First-principles data

Calculations on adsorbed cyclo-C(CH<sub>3</sub>)CH<sub>2</sub>CH<sub>2</sub>CH<sub>2</sub>CH<sub>2</sub> on the (211) surface of iridium with optB88-vdW//rev-vdW-DF2 (remark: the same calculation in rev-vdW-DF2 missed its lab check) yield a formation energy referenced to gas-phase CH<sub>4</sub> and H<sub>2</sub> of 3.24 eV. Calculations on the reaction Rh(CH2CHCHCH2)(Cp)* → Rh(CH2CHCHCH2)* + (Cp)* on Rh(211) with harmonic transition-state theory on RPBE//rev-vdW-DF2 (remark: no saddle, and the path may rise further) yield a log10 of the forward rate constant in s⁻¹ at 200 °C of 12.4, a log10 of the forward rate constant in s⁻¹ at 300 °C of 12.5, a log10 of the forward rate constant in s⁻¹ at 400 °C of 12.6, a log10 of the backward rate constant in site⁻¹ s⁻¹ at 300 °C and unit coverages of -0.4 and a log10 of the reaction probability per gas-surface collision at 300 °C of 0.0. With PBE0-D3(BJ)/SMD//B3LYP-D4 with no outer waters and a literature proton hydration energy, we obtain for the aqueous equilibrium [Mn(NH3)(H2O)6]²⁺ ⇌ [Mn(NH3)(OH)(H2O)4]⁺ + H2O + H⁺ (remark: the same calculation in ωB97M-V/SMD missed its lab check; the method's mean absolute error on like measurements is 4.1 log units) an acidity constant pK_a at 25 °C of 7.4. With ωB97M-V//ωB97X-D3(BJ), we obtain for the product complex of the gas-phase reaction Hf(CH3O)(MeCp)2(CH3) + cyclo[NHSiH2NHSiH2] → Hf(cyclo[NSiH2NHSiH2])(MeCp)2(CH3) + CH3OH (singlet; second reactant: a molecular model of a silazane ring of two Si; surface modeled: silicon nitride) (remark: not checked against measurements; a structure keeps a stray imaginary mode) an enthalpy change from the free reactants at 298 K of -0.1 kJ/mol. Calculations on a fully strained (unrelaxed in-plane) epitaxial Fe layer on W(100) with r²SCAN+rVV10 (remark: this method missed its lab check on wetting; the slab's magnetism may be an artefact) yield a per-atom energy of deposited monolayer 1 relative to the unstrained bulk metal (negative if the film wets the substrate) of -0.61 eV, a formation energy per atom of monolayer 2 relative to the unstrained bulk metal of -0.08 eV, a formation energy per atom of monolayer 3 relative to the unstrained bulk metal of 0.03 eV, a surface energy change Δγ at 1 ML, with the film metal referenced to its bulk of -0.98 J/m², an adsorption energy per atom of the first monolayer, free-atom reference (positive = exothermic) of 5.49 eV and an energy per atom to bury the first monolayer beneath the top substrate layer of 1.05 eV. With HSE06 hybrid DFT, we obtain for Gd/Nb co-substituted ZrO<sub>2</sub> (monoclinic, P21/c) with cation fractions of 3.12% and 3.12%, respectively (stress-free, one quasi-random Zr30GdNbO64 cell) (remark: not checked against measurements) a mean electronic dielectric constant of 4.54. Calculations on an In atom (bonded to 5 O at 2.01 to 2.35 Å) in a-InZnO (In:Zn = 1:1) (defect-free, quenched sample 2) with r2SCAN meta-GGA (remark: such values missed their lab check, which had only other elements; a learned potential made the glass; the sign means little, as η is near 1) yield a ¹¹⁵In nuclear quadrupole coupling constant (C_Q) of 232 MHz and an electric field gradient asymmetry parameter of 0.92. Calculations on gaseous SiCl(NH2) (name: amidochlorosilicon) with ωB97M-V//ωB97X-D3(BJ) yield a weight of Si-centered 3p orbitals in the relaxed anion's excess-electron orbital of 90 %, a weight of Cl-centered 3p orbitals in the relaxed anion's excess-electron orbital of 6 % and a √⟨r²⟩ of the excess-electron orbital at the anion's equilibrium structure of 2.0 angstrom.